According to r2SCAN+U, Cs$_{3}$Mo$_{4}$O$_{16}$P$_{3}$ [P1] has an rms atomic displacement of cesium per Cartesian direction at 0 K of 0.056 Å, an rms atomic displacement of molybdenum per Cartesian direction at 0 K of 0.034 Å, an rms atomic displacement of phosphorus per Cartesian direction at 0 K of 0.044 Å and an rms atomic displacement of oxygen per Cartesian direction at 0 K of 0.059 Å.
According to r2SCAN+rVV10 shifted to the HSE06 gap, Cl$_{5}$Rb$_{6}$ [C2/m] has a refractive index n (λ → ∞) of 1.85, an ε$_{∞}$ of 3.41, a n at 589 nm of 1.38, an optical birefringence (λ → ∞) of 0.050, a birefringence Δn at 589 nm of 0.404 and a photon energy at which the direct absorption coefficient reaches 1 μm⁻¹ of 0.95 eV.
According to r2SCAN, La4Pt2Au [I41/amd] has an EFG asymmetry (La) of 0.77, a principal component of the electric field gradient at the platinum site of 19.6 ×10²¹ V/m² and an EFG asymmetry (Pt) of 0.46.
At the r2SCAN + spin-orbit coupling level, Bi$_{4}$I$_{2}$Ru [I4/m] (remark: The undoped crystal's own electrons and holes change the coefficient by 10 μV/K or more up to 10¹⁹ per cm³ at 600 K and up to 10²⁰ at 900 K, and the second set's often at heavier doping and lower temperature too. Those values, of which some even have their sign reversed, hang on the gap, and on giving electrons and holes the same relaxation time. r2SCAN usually makes a gap too narrow. HSE06 gives these bands a gap of 0.83 eV) shows a 300 K conductivity-to-relaxation-time ratio (undoped) of 3.9e-05 ×10¹⁸ per Ω m s.
At the r2SCAN level, MoV$_{3}$Zr$_{2}$ [R$\bar{3}$m] shows a T$_{CW}$ of 12 K.
According to HSE06, a $\mathrm{Cd_{Si}}$ center in a-N$_{57.14}$Si$_{42.86}$ (mean over sites) (remark: this method failed its lab check in oxides; a learned potential made the glass) has a charge-state transition level (-/2-) referenced to the VBM of 1.11 eV and a charge-state transition level (-/2-) under the CBM of 3.10 eV.
At the r2SCAN level, Au$_{2}$RhSr$_{5}$ [C2/c] shows a principal component of the electric field gradient at the gold site of -7.82 ×10²¹ V/m², an EFG asymmetry (Au) of 0.60, an abs(C$_{Q}$) for Au of 103 MHz and a highest nuclear quadrupole resonance frequency of gold of 54.8 MHz.
According to HSE06, Ba2CaTaO6 [C2/m] has a computed bandgap of 0.25 eV.
According to r2SCAN, Ba$_{2}$PtSn$_{2}$ [C2/m] has a principal component of the electric field gradient at the platinum site of 21.7 ×10²¹ V/m² and an EFG asymmetry (Pt) of 0.38.
According to r2SCAN, the 193Ir Mössbauer spectrum of hexagonal AlIrCeH$_{2}$ [P6$_{3}$/mmc] has a Mössbauer quadrupole splitting of iridium of -0.90 mm/s, a principal component of the electric field gradient at the iridium site of -5.79 ×10²¹ V/m² and an EFG asymmetry (Ir) of 0.20.
According to r2SCAN, sodalite-type Mg$_{4}$N$_{12}$P$_{6}$S (at 300 K) has a percent of lattice heat conduction due to interband phonon tunneling of 2.
At the r2SCAN+rVV10 level, Gd$_{2}$Ti$_{2}$O$_{7}$(100) with a ferroelectric orthorhombic ZrO$_{2}$(100) overlayer shows an interface dipole potential step ΔV of 2.19 eV.
According to r2SCAN + spin-orbit coupling, C12H12GdNaO12 [C2221] has an orbital moment μ$_{L}$ of Gd for b-axis magnetisation of 0.015 Bohr magnetons and an orbital contribution to the Gd magnetic moment with spins oriented along the c axis of 0.014 Bohr magnetons.
At the r2SCAN+rVV10 level, Br$_{5}$HgKSn [C2/c] shows a principal component of the electric field gradient at the mercury site of -9.82 ×10²¹ V/m² and an EFG asymmetry (Hg) of 0.45.
According to r2SCAN, Ba3Ta4O12 [Im-3m] has a fraction of incident sunlight absorbed by an opaque specimen of 51 % and a T$_{vis}$ of a 10 nm film of 98 %.
According to r2SCAN + spin-orbit coupling, KGdPdO3 [C2/m] has a Gd orbital magnetic moment (spin quantization axis along [0.02 0 1]) of 0.018 Bohr magnetons and an orbital moment μ$_{L}$ of Gd for b-axis magnetisation of 0.016 Bohr magnetons.
According to r2SCAN, LaScAu [P4/nmm] has a principal component of the electric field gradient at the gold site of 11.9 ×10²¹ V/m², an EFG asymmetry (Au) of 0.00, an abs(C$_{Q}$) for Au of 157 MHz and a highest nuclear quadrupole resonance frequency of gold of 78.7 MHz.
At the HSE06 + spin-orbit coupling level, Au$_{2}$Se$_{4}$SnSr [I222] shows a S (undoped, τ ∝ 1/DOS, 600 K) of -251 uV/K.
At the r2SCAN level, a-In$_{17}$Sb$_{9}$S$_{74}$ (at.%) shows a DC dielectric constant of 11.712.
At the r2SCAN level, Al$_{2}$MgSr$_{8}$ [Immm] shows a plasma energy ħω_p of 1.72 eV, a √⟨v_F²⟩ of 3.28 ×10⁵ m/s, a product of resistivity and mean free path of 57.5 ×10⁻¹⁶ Ω m², a lowest free-carrier plasma energy of 1.55 eV, a maximum plasma frequency of 1.82 eV and a ρλ along the most favorable axis of 54.8 ×10⁻¹⁶ Ω m².
At the HSE06 level, a $\mathrm{V_{P}}$ center in ordered InAs$_{0.5}$P$_{0.5}$ [P$\bar{4}$m2] (remark: further charges may be stable) shows a charge-state transition level (3+/+) referenced to the VBM of 0.14 eV, a charge-state transition level (3+/+) under the CBM of 0.75 eV, a charge-state transition level (+/-) referenced to the VBM of 0.83 eV and a charge-state transition level (+/-) under the CBM of 0.05 eV.
At the r2SCAN + spin-orbit coupling level, NaCrGe2O6 [C2/c] shows a Cr orbital magnetic moment (spin quantization axis along [0.05 0 1]) of -0.027 Bohr magnetons.
According to r2SCAN+U, CsV(SO4)2 [P-3] (at 600 K) has a 50% thermal conductivity accumulation frequency of 89 cm⁻¹ and a 90% thermal conductivity accumulation frequency of 1073 cm⁻¹.
At the HSE06 + spin-orbit coupling level, nevskite (BiSe) shows a Seebeck tensor component S$_{cc}$ at room temperature without doping of 22 uV/K, a Seebeck tensor component S$_{cc}$ at 600 K without doping of -100 uV/K and a Seebeck tensor component S$_{cc}$ at 900 K without doping of -203 uV/K.